Calculated properties

A (11$\bar{2}$0) slab of rhombohedral Sr$_{2}$CuSi (space group #160) (8.3-Å-thick slab) was studied in r2SCAN+SOC, where its work function equals 2.76 eV.
The point defect V$_{Sb}^{0}$ in orthorhombic K$_{2}$AuSb (space group #63) (calculated in a cell of 32 atoms) was studied in r2SCAN meta-GGA, where its mean outward shift of the defect site's first shell of neighbours equals -0.168 Å and its largest shift of a host atom equals 0.306 Å.
A neutral Sb vacancy (next to 4 Ga) in InGa5As3Sb3 (space group Pm) (24-atom cell, from the pure elements) was studied in HSE06 hybrid DFT (remark: doubtful: it includes the strain energy of another functional's geometry), where its formation energy equals 3.01 eV.
A neutral Pd vacancy in Zr2Nb2Pd (space group I4/mmm) (25-atom cell) was studied in HSE06 hybrid DFT, where its density of states within about 0.4 eV of the Fermi level equals 0.747 states/eV per atom.
Within HSE06 hybrid DFT, a (100) slab of tetragonal MgLaPt (space group #129) (8.4-Å-thick slab) is found to have a theoretical band gap of 0.00 eV.
Within r2SCAN meta-GGA, a (010) slab of monoclinic BaScAuSe$_{3}$ (space group #11) (8.1-Å-thick slab) is found to have a surface energy of 0.47 J/m2.
Within r2SCAN+rVV10, the point defect V$_{Nb}^{0}$ in triclinic NbS$_{2}$F$_{2}$ (space group #2) (calculated in a cell of 30 atoms) is found to have a net spin moment of the cell of 1 μB and a largest spin moment on one atom of 0.296 μB.
A (11$\bar{2}$0) slab of rhombohedral BaHfP$_{2}$ (space group #166) (7.8-Å-thick slab) was studied in HSE12 (remark: doubtful: this k-mesh is coarse for a metal), where its electron affinity equals 2.67 eV.
The point defect Te$_{S}^{0}$ in monoclinic Hf$_{3}$S$_{2}$Se$_{2}$Te$_{2}$ (space group #5) (calculated in a cell of 27 atoms) was studied in HSE06+D3(BJ), where its theoretical widest gap near the Fermi level equals 0.647 eV and its theoretical gap between filled and empty levels equals 0.647 eV.
Within DFT (PBEsol), the (001) surface of K2UO4 (space group I4/mmm) (19.8 Å film) is found to have a surface energy of 0.21 J/m2.
hexagonal Ta$_{3}$VN$_{4}$ (space group #187) was studied in DFT (PBEsol), where its theoretical band gap equals 0.00 eV.
Within DFT (PBEsol), a (100) slab of orthorhombic Ba$_{2}$HgAsBi (space group #36) (4.8-Å-thick slab) is found to have an ionization energy of 2.59 eV.
Within optB88-vdW, a (100) slab of tetragonal MgLaRhGe$_{2}$ (space group #119) (8.3-Å-thick slab) is found to have a density of states within about 0.2 eV of the Fermi level of 0.610 states/eV per atom.
Within DFT (PBEsol), the point defect Ca$_{K}$ (14-fold site) in tetragonal K$_{5}$PdO$_{2}$I (space group #123) (on 1 of 20 sublattice sites) is found to have a substitution energy of -0.65 eV.
Within HISS, a (101) film of PtTe (about 14 Å thick, with S for the outermost Te) is found to have a theoretical band gap of 1.22 eV.
Within DFT (PBEsol), the point defect V$_{S}^{0}$ in triclinic Bi$_{2}$Te$_{2}$S (space group #2) (30-atom cell, chemical potentials of the pure elements) (remark: doubtful) is found to have a formation energy of 0.92 eV.